Computed values

When nitrogen on the silicon site near the SiO$_{2}$/silicon(001) interface (8.9 Å into the Si from interface 1, at a site bonded to 4 Si, Fermi level at the VBM of Si, against N2 molecules and Si) is calculated with DFT-HSE06 (remark: one site in one model; not checked against measurements), the formation energy (charge +1) is 1.15 eV, the formation energy (charge 0) is 1.59 eV and the formation energy (charge -1) is 2.51 eV.
We ran optB88-vdW//rev-vdW-DF2 on CHC(C)OH_ads on iridium (100) (remark: the same calculation in rev-vdW-DF2 missed its lab check) and found that its formation energy (against CH4(g), H2O(g) and H2(g)) is 3.04 eV.
We ran HISS on interstitial C near the interface of SiO2 on 4H-SiC(1-100) (1.0 Å into the amorphous SiO2 from interface 2, bonded to 1 C + 1 O at charge +2, bonded to 1 C + 1 O + 1 Si at charge -2, Fermi level at the VBM of 4H-SiC, against graphite) (remark: one site in one model; not converged with the cell's size; not checked against measurements) and found that its formation energy (charge -2) is 10.31 eV.
When CH$_{3}$O/Ru(0001) (methylcyclopentadienyl precoverage 1.9 nm⁻²) (supercell area of 1.59 nm²) is calculated with r2SCAN+rVV10//rev-vdW-DF2 (remark: the same calculation in rev-vdW-DF2 missed its lab check on clean surfaces), the formation energy (against CH4(g), H2O(g) and H2(g)) is 0.43 eV.
When fluorine incorporated in place of oxygen in an amorphous oxide of In, Ga and Zn in the atomic ratio 1:3:6 (O site with d(O–Ga) = 1.83 Å and d(O–Zn) = 1.94, 1.94, 2.40 Å in the defect-free cell, ε$_{F}$ at CBM, μ = ½E(F$_{2}$) and ½E(O$_{2}$)) is calculated with DD-PBE0 (remark: a learned potential made the glass; not checked against measurements; one site in one model), the formation energy (charge +1) is -0.11 eV.
When an N vacancy close to the SiO$_{2}$/Al$_{0.25}$Ga$_{0.75}$N interface for the two polar orientations of Al$_{0.25}$Ga$_{0.75}$N (3.2 Å into the Al0.25Ga0.75N from interface 2, the N face, (000-1), of Al0.25Ga0.75N against SiO2, at a site bonded to 2 Al + 2 Ga, Fermi level at the VBM of Al0.25Ga0.75N, against N2 molecules) is calculated with DFT-HSE06 (remark: one site in one model; includes a wider rearrangement of the stack; not checked against measurements), the formation energy (charge +3) is -1.75 eV and the formation energy (charge +2) is -0.49 eV.
When Cu(CH3NC(CH3)NCH2) adsorbed on Al/Cu-terminated η2-CuAl(001) (axes b < c < a) is calculated with optB88-vdW//rev-vdW-DF2 (remark: the same calculation in rev-vdW-DF2 missed its lab check), the formation energy (against Cu(s), CH4(g), NH3(g) and H2(g)) is 2.98 eV.
We ran rev-vdW-DF2 on CH$_{3}$O on the (110) surface of molybdenum precovered with 8.9 chlorine atoms per nm² (supercell area of 1.12 nm²) (remark: this method missed its lab check on clean surfaces; the layer rearranges into a higher form than its reference, and a lower one may exist) and found that its formation energy (against CH4(g), H2O(g) and H2(g)) is 0.41 eV and its change in adsorption energy from the clean surface (positive if weaker) is 0.94 eV.
When fluorine incorporated in place of oxygen in an amorphous oxide of In, Ga and Zn in the atomic ratio 5:1:6 (O site with d(O–Ga) = 1.87 Å and d(O–Zn) = 2.02, 2.10, 2.14 Å in the defect-free cell, ε$_{F}$ at CBM, μ = ½E(F$_{2}$) and ½E(O$_{2}$)) is calculated with HSE06 (relaxed in HSE06) (remark: a learned potential made the glass; not checked against measurements; one site in one model; may include the glass's own relaxation; includes a lasting rearrangement of the glass), the formation energy (charge +1) is -1.54 eV.
We ran rev-vdW-DF2 on OOH* on CO-precovered Rh(111), 9.9 CO nm⁻² (supercell area of 1.01 nm²) (remark: this method missed its lab check on clean surfaces; an adsorbed state may be short-lived) and found that its formation energy (against H2O(g) and H2(g)) is 3.48 eV.
We ran optB88-vdW//rev-vdW-DF2 on SiH2CH3 adsorbed on Si-terminated IrSi(011) (axes b < a < c) precovered with 8.9 CH3 per nm² (1.57 nm² cell) (remark: the same calculation in rev-vdW-DF2 missed its lab check on clean surfaces; the layer has a lower arrangement that the search missed) and found that its formation energy (against CH4(g), SiH4(g) and H2(g)) is -0.13 eV and its change in adsorption energy from the clean surface (positive if weaker) is 1.06 eV.
We ran rev-vdW-DF2 on SiHCl2 adsorbed on Si-terminated PtSi(011) (axes b < a < c) precovered with 4.4 PF3 per nm² (supercell area of 1.58 nm²) (remark: this method missed its lab check on clean surfaces; the surface itself rearranges; the layer rearranges into a higher form than its reference, and a lower one may exist; an adsorbed state may be short-lived; the layer has a lower arrangement that the search missed; the search may have missed a lower arrangement of the layer) and found that its formation energy (against HCl(g), SiH4(g) and H2(g)) is -2.08 eV and its change in adsorption energy from the clean surface (positive if weaker) is 0.55 eV.
When interstitial H near the interface of HfO2/SiO2 on Si(001) (model 2) (0.6 Å into the Si from interface 4, the lower (001) face of Si against SiO2, bonded to 1 O at charge +1, bonded to 1 Hf + 1 Si at charge -1, Fermi level at the VBM of Si, against H2 molecules) is calculated with DFT-HSE06 (remark: one site in one model; not checked against measurements), the formation energy (charge 0) is 1.53 eV.
We ran DFT-HSE06 on interstitial chlorine in amorphous InGaZnO$_{4}$ quenched at 3 K/ps (at a site where it rests at charge -1 as a chloride ion, with Cl bonded to Ga at 2.43 Å, In at 2.60 Å, Zn at 2.71 Å, Fermi level at the conduction band minimum, against ½Cl2) (remark: a learned potential made the glass; not checked against measurements; one site in one model; includes a lasting rearrangement of the glass) and found that its formation energy (charge -1) is -0.78 eV.
When SiH2CH3 adsorbed on Si/Ti-terminated Ti5Si3(0001) is calculated with optB88-vdW//rev-vdW-DF2 (remark: the same calculation in rev-vdW-DF2 missed its lab check; the program warned about an electronic state), the formation energy (against CH4(g), SiH4(g) and H2(g)) is -1.85 eV.
We ran DFT-HSE06 on fluorine incorporated in place of oxygen in an amorphous oxide of In, Ga and Zn in the atomic ratio 1:1:2 (relative to half a molecule each of F$_{2}$ and O$_{2}$, electron chemical potential at the CBM, O site with original nearest neighbours Ga at 1.84, 1.88 Å and Zn at 1.97 Å) (remark: a learned potential made the glass; not checked against measurements; one site in one model; includes a lasting rearrangement of the glass) and found that its formation energy (charge +1) is -0.74 eV.
When O interstitial in amorphous In-Ga-Zn-O (In:Ga:Zn = 3:2:1) (at a site where it rests at charge 0 as a peroxide ion, with O bonded to Ga at 1.89 Å, Ga at 2.06 Å, and O bonded to Ga at 2.08 Å, In at 2.15 Å, In at 2.34 Å, Fermi level at the conduction band minimum, against ½O2) is calculated with DFT-r2SCAN (remark: a learned potential made the glass; not checked against measurements, and a related check on crystals missed; one site in one model), the formation energy (charge -2) is -0.78 eV.
We ran optB88-vdW//rev-vdW-DF2 on cyclo[C(CH$_{3}$)(Si)CHCHCHCH]* on Sc/Si-terminated ScSi (010) (cell axes c < a < b) (remark: the same calculation in rev-vdW-DF2 missed its lab check; some starts fell apart, so it may be short-lived) and found that its formation energy (against CH4(g), SiH4(g) and H2(g)) is 5.25 eV.
When H interstitial near the Ge(001) interface with SiO$_{2}$ (5.6 Å into the amorphous SiO2 from interface 2, bonded to 1 O at charge +1, bonded to 1 Si at charge -1, Fermi level at the VBM of Ge, against H2 molecules) is calculated with DFT-r2SCAN (remark: one site in one model; not checked against measurements), the formation energy (charge 0) is 2.43 eV and the formation energy (charge -1) is 2.27 eV.
When a-Ga-Zn-O (Ga:Zn = 2:1) containing an F_i defect (at a site where it rests at charge -1 as a fluoride ion, with F bonded to Ga at 1.84 Å, Fermi level at the conduction band minimum, against ½F2) is calculated with DD-PBE0 (remark: a learned potential made the glass; not checked against measurements; one site in one model), the formation energy (charge -1) is -3.85 eV.
When C$_{2}$H$_{5}$ on Al-terminated D0₂₃-ZrAl$_{3}$(110) is calculated with RPBE//rev-vdW-DF2 (remark: the same calculation in rev-vdW-DF2 missed its lab check), the formation energy (against CH4(g) and H2(g)) is 1.47 eV.
We ran r2SCAN+rVV10//rev-vdW-DF2 on TaCp(NH) adsorbed on N-terminated ε-TaN(10-11) (remark: the same calculation in rev-vdW-DF2 missed its lab check) and found that its formation energy (against Ta(s), CH4(g), NH3(g) and H2(g)) is 2.78 eV.
We ran rev-vdW-DF2 on PF2 adsorbed on Co/Si-terminated CoSi2(110) (remark: this method missed its lab check) and found that its formation energy (against HF(g), PH3(g) and H2(g)) is -1.65 eV.
We ran RPBE//rev-vdW-DF2 on CH$_{2}$CHCH_ad on the IrAl(110) facet terminated by both Al and Ir and already bearing Al(CH$_{3}$) at a surface density of 5.9 nm⁻² (supercell area of 1.02 nm²) (remark: the same calculation in rev-vdW-DF2 missed its lab check on clean surfaces) and found that its formation energy (against CH4(g) and H2(g)) is 5.40 eV and its change in adsorption energy from the clean surface (positive if weaker) is 1.59 eV.